Simulation summary

At the LDA on r²SCAN+rVV10 geometries level, a freestanding (10$\bar{1}$0)-oriented film of wurtzite GaN (P63mc, 6 cation layers thick) (1 In_Ga in a bare 2×1 cell of 33 Å², dopants in the innermost layers) (remark: not checked against measurements) shows a solution energy (taking up wurtzite InN and giving off wurtzite GaN) of 0.243 eV per In and a magnitude of the change in the vacuum-level step ΔE$_{vac}$ due to doping of 0.09 eV. According to LDA on r²SCAN+rVV10 geometries, a freestanding (001)-oriented Hf$_{0.5}$Zr$_{0.5}$O$_{2}$ thin film 6 cation layers thick, cut from the ferroelectric orthorhombic Pca2_1 phase (P along c, Hf and Zr in alternate planes, 1×2 periodicity, 2 OH⁻ on the positive polar surface and 2 H⁺ on the negative polar surface, doping 2 In_Hf and 1 V_O per 53 Å², dopant sites in the central layers) (remark: not checked against measurements; includes a rearrangement of a face) has a solution energy per indium atom from bixbyite In$_{2}$O$_{3}$, releasing monoclinic HfO$_{2}$ of 0.262 eV per In.